First-principles data

At the HSE06 level, SrGaTaO5 [C2/c] shows a volume of 13.7 A^3/atom.
According to r2SCAN, the neutral point defect v(Cu) in a sheet of copper(III) fluoride (F-rich limit, 32-atom supercell) (remark: doubtful: two programs disagree under PBEsol) has a formation enthalpy of 2.08 eV.
At the r2SCAN+rVV10 level, cubic CoNiZnGe [F-43m] shows an electronic DOS in a window of about ±0.4 eV centered on the Fermi energy of 0.303 states/eV per atom, a spin polarisation near the Fermi level of 6.94 % and a maximum atom-resolved spin moment of 1.260 μ_B.
At the HSE06 level, the orthorhombic ZrCuGa (0 1 0) surface [Pnma] (8.3 Å thin film) shows an electronic DOS in a window of about ±0.2 eV centered on the Fermi energy of 0.612 states/eV per atom.
According to LDA, the point defect Si(Sn) in monoclinic SnGe5 [P21/m] (sublattice concentration 1/8) has an electronic DOS in a window of about ±0.4 eV centered on the Fermi energy of 0.067 states/eV per atom.
At the MACE-MPA-0 (machine-learned potential) level, trigonal MnPbTeO6 [P312] (remark: not the ground state) shows a C44 of 33.73 GPa, a Poisson's ratio (Voigt–Reuss–Hill average) of 0.296, a speed of sound (longitudinal, polycrystalline) of 4.762 km/s, a polycrystalline shear wave velocity of 2.562 km/s and a Debye temperature derived from elastic moduli of 352.5 K.
According to HSEsol, the neutral point defect Cd(Zr) in cubic cadmium hexafluorozirconate [Fm-3m] (32-atom simulation cell) has a computed width of the largest electronic gap close to E_F of 5.698 eV, a computed energy separation between the highest filled and lowest empty states of 0.806 eV, a net spin magnetisation per cell of 2 μ_B and a maximum atom-resolved spin moment of 0.361 μ_B.
According to HISS, the neutral point defect v(Sr) (site 2 of 3) in tetragonal ordered Sr0.75Ca0.25Ag [P4/mmm] (32-atom simulation cell) has an electronic DOS in a window of about ±0.4 eV centered on the Fermi energy of 0.541 states/eV per atom.
At the HSE06 level, triclinic In3Ga5NAs7 [P1] (remark: doubtful: it includes the strain energy of another functional's geometry) shows a mixing enthalpy with respect to R3 Ga8NAs7 and R3 In8NAs7 of 37.42 meV atom⁻¹.
According to HSE06, the (100) surface of Cs2UO4 [I4/mmm] (4.4 Å film) has an electron affinity χ of 0.85 eV.
At the PBEsol level, tetragonal ScRh2Si [I4/mmm] shows an electronic DOS in a window of about ±0.2 eV centered on the Fermi energy of 0.280 states/eV per atom and a mean magnitude of the group velocity on the Fermi surface of 6.513 10⁵ m/s.
At the HSE06 level, the tetragonal niobium tetratelluride (1 0 0) surface [P4/mcc] (13.0 Å thin film) shows a work function Φ of 4.84 eV.
According to HISS, a (100)-oriented film of Rb3NiO2 (~9 Å thick, outermost Rb replaced by K) has a magnetic moment per atom of 0.17 μB/atom.
At the PBEsol level, the neutral point defect v(Nb) (site 1 of 4) in tetragonal TaNb4CN4 [I4mm] (50-atom simulation cell) (remark: doubtful: the average over energy may be far from the value at the Fermi level itself, and can even change the other way) shows an electronic DOS in a window of about ±0.4 eV centered on the Fermi energy of 0.383 states/eV per atom.
According to MGGAC, the hexagonal Al3AsSb2 (10-10) surface [P63mc] (7.3 Å thin film) has an electron affinity χ of 3.82 eV.
At the PBEsol level, Y2RuPt3Ga4 [P-4m2] shows an electronic DOS in a window of about ±0.4 eV centered on the Fermi energy of 0.521 states/eV per atom.